Simulation summary

C54-titanium disilicide, -0.75% strain applied along the [010] axis by DFT (PBEsol) => maximum first-shell bond length around silicon 2.764 Å, average lateral strain 0.052 %